Calculated properties

DFT-r2SCAN predicts that NiCu3 [C2/m] has an a-axis lattice constant of 5.049 Å, a cell length b of 5.049 Å and a c-axis lattice parameter of 7.422 Å. DFT-PBEsol predicts that ScNi6P4 [P-6m2] has an a-axis lattice constant of 6.507 Å and a c-axis lattice parameter of 3.486 Å. DFT-PBEsol gives Si-site Ge in UNi2Si2 [Fmmm] (1 in every 12 substituted) an a-axis lattice constant of 5.527 Å, a cell length b of 5.527 Å, a c-axis lattice parameter of 9.441 Å, a mean dopant-site bond length (CN = 5) of 2.362 Å and a relative change in volume per atom of 0.602 %. DFT-r2SCAN predicts that Mn-site Nb in Cs2MnBr6 [Fm-3m] (1 in every 4 substituted) has an a-axis lattice constant of 10.77 Å, a mean dopant-site bond length (CN = 6) of 2.536 Å and a relative change in volume per atom of 0.620 %. DFT-r2SCAN gives FeCo2Ni2 [R3m] an a-axis lattice constant of 2.472 Å, a c-axis lattice parameter of 30.84 Å, a mass density of 8.888 g cm⁻³, a ⟨d_NN⟩ of 2.472 Å and a minimum distance between any two atoms of 2.472 Å. DFT-r2SCAN predicts that In2GaP3 [R3] has an a-axis lattice constant of 7.027 Å and a c-axis lattice parameter of 20.06 Å. DFT-r2SCAN gives CaCu6Ge2 [P4/mmm] an a-axis lattice constant of 4.102 Å, a c-axis lattice parameter of 7.883 Å, a mass density of 7.095 g cm⁻³, a ⟨d_NN⟩ of 2.516 Å and an avg. distance from Cu to its 6 NNs of 2.470 Å. DFT-r2SCAN gives Cl substituting for Se (site 4 of 4) in MgZnSSe [Pm] (1 in 8) an a-axis lattice constant of 6.998 Å, a cell length b of 3.987 Å, a c-axis lattice parameter of 13.08 Å, a mean dopant-site bond length (CN = 4) of 2.862 Å and a relative change in volume per atom of 0.490 %.